Simulation summary

## Ta2Be3Zn (space group R-3m), spin-orbit: if heavy
Eliashberg theory (on r2SCAN's linear response, with PBEsol's spin-orbit correction) results
Tc (iso. Eliashberg, r2SCAN, incl. any SOC correction): 0.0 K
r2SCAN superconducting critical temperature from the anisotropic Eliashberg equations with any spin–orbit coupling (SOC) correction applied: 0.0 K
λ: 0.30
r2SCAN logarithmically averaged phonon energy ħω_log, with the spin-orbit coupling correction if any: 23.7 meV
linear specific heat coefficient γel (r2SCAN, incl. any SOC correction): 7.02 mJ/(mol K²)
electron–phonon coupling constant times mean square phonon energy (r2SCAN, including any spin–orbit correction): 329 meV²

## La5InTe4 (space group I4/m), spin-orbit: if heavy
Eliashberg theory (on r2SCAN's linear response, with PBEsol's spin-orbit correction) results
Tc (iso. Eliashberg, r2SCAN, incl. any SOC correction): 0.0 K
r2SCAN superconducting critical temperature from the anisotropic Eliashberg equations with any spin–orbit coupling (SOC) correction applied: 0.0 K
λ: 0.25
r2SCAN logarithmically averaged phonon energy ħω_log, with the spin-orbit coupling correction if any: 11.1 meV
linear specific heat coefficient γel (r2SCAN, incl. any SOC correction): 13.61 mJ/(mol K²)
electron–phonon coupling constant times mean square phonon energy (r2SCAN, including any spin–orbit correction): 38 meV²

## NaZnGe (space group Imm2)
isotropic Eliashberg theory in r2SCAN results
Tc (iso. Eliashberg, r2SCAN, incl. any SOC correction): 5.6 K

## Sc5NbRu6 (space group Immm)
isotropic Eliashberg theory in r2SCAN results
Tc (iso. Eliashberg, r2SCAN, incl. any SOC correction): 0.0 K

## NiCu3 (space group Pm-3m)
isotropic Eliashberg theory in r2SCAN results
Tc (iso. Eliashberg, r2SCAN, incl. any SOC correction): 0.0 K

## NbNiSi (space group Pnma), spin-orbit: if heavy
isotropic Eliashberg theory in r2SCAN results
Tc (iso. Eliashberg, r2SCAN, incl. any SOC correction): 1.2 K

## Ba3Nb4O12 (space group Im-3m)
isotropic Eliashberg theory in r2SCAN results
Tc (iso. Eliashberg, r2SCAN, incl. any SOC correction): 0.0 K

## TiZnAl2 (space group P4/mmm)
isotropic Eliashberg theory in r2SCAN results
Tc (iso. Eliashberg, r2SCAN, incl. any SOC correction): 0.0 K

## FeB-type TiSi (space group Pnma)
isotropic Eliashberg theory in r2SCAN results
Tc (iso. Eliashberg, r2SCAN, incl. any SOC correction): 0.0 K

## MnP-type PdGe
isotropic Eliashberg theory in r2SCAN results
Tc (iso. Eliashberg, r2SCAN, incl. any SOC correction): 0.0 K

## Tb3P2S (space group Immm)
isotropic Eliashberg theory in r2SCAN results
Tc (iso. Eliashberg, r2SCAN, incl. any SOC correction): 0.0 K

## CaPdIn (space group Pnma)
isotropic Eliashberg theory in r2SCAN results
Tc (iso. Eliashberg, r2SCAN, incl. any SOC correction): 0.0 K